DFT results

## Sr2CaBi2 in Ibam
r2SCAN+SOC results
r2SCAN Eg w/ SOC: 0.62 eV

## hexagonal LiCu6Al in #187
DFT (r2SCAN) results
ε2 at 0.5 eV excluding the intraband (Drude) term: 53
ε2 at 0.75 eV excluding the intraband (Drude) term: 39
ε2 at 1 eV excluding the intraband (Drude) term: 23
ε2 at 1.25 eV excluding the intraband (Drude) term: 26
ε2 at 1.5 eV excluding the intraband (Drude) term: 31
ε2 at 2 eV excluding the intraband (Drude) term: 9.5

## tetragonal PdGaCrO6 in #102
DFT (r2SCAN) results
elastic constant C11: 280 GPa
elastic constant C12: 218 GPa
elastic constant C13: 161 GPa
elastic constant C33: 483 GPa
elastic constant C44: 115 GPa
elastic constant C66: 206 GPa

## tetragonal Ti2TaZn3 in #123
DFT (r2SCAN) results
intensity reflection coefficient at 450 nm: 50 %
intensity reflection coefficient at 550 nm: 50 %
intensity reflection coefficient at 633 nm: 50 %
intensity reflection coefficient at 650 nm: 51 %